cubic Sc2O3, fluorine–zirconium complex (F_O–Zr_Sc); HSE06 hybrid DFT; (2+/+) charge transition level above the VBM: 4.72 eV; (2+/+) charge transition level below the CBM: 0.98 eV; (+/0) charge transition level above the VBM: 4.78 eV; (+/0) charge transition level below the CBM: 0.91 eV; (0/-) charge transition level above the VBM: 5.50 eV; (0/-) charge transition level below the CBM: 0.20 eV
wurtzite BeSe (P63mc), interstitial Li, in the growth that favours it most; r2SCAN with HSE06 band edges; E_form at the VBM (q = +1): -0.54 eV; E_form at the VBM (q = 0): 3.49 eV